Simulation summary

According to DFT (r2SCAN), Ag6AuPd2 (P42/mnm, #136) has a D(E_F) with spin-orbit interaction of 0.33 per eV per atom.
According to DFT (r2SCAN), AgCl4Li3 (Pmn21, #31) has a cell volume per atom of 21.8 A^3/atom.
According to r2SCAN+U, BaFe4HoO7 (P1, #1) has an electron density-of-states effective mass of 6.7 m0, a conduction band effective density of states N_c at 300 K of 4.4e+20 per cm³, an energy distance to the next-lowest conduction band with the same spin orientation of 0.09 eV, a separation between E_c↑ and E_c↓ of 0.43 eV, an effective mass of a hole (m*_h) of 3.9 m0 and a m_h* (DOS) of 2.2 m0.
At the r2SCAN+rVV10 level, Sn2Te3 (Pnma, #62) shows a number of 5s electrons per tin atom in filled states of 1.9, a Sn 5s-band center vs. VBM (occupied states) of -6.50 eV, a number of 5p electrons per tin atom in filled states of 2.0, a number of 5s electrons per tellurium atom in filled states of 1.8, a Te 5s-band center vs. VBM (occupied states) of -11.58 eV and a number of 5p electrons per tellurium atom in filled states of 4.2.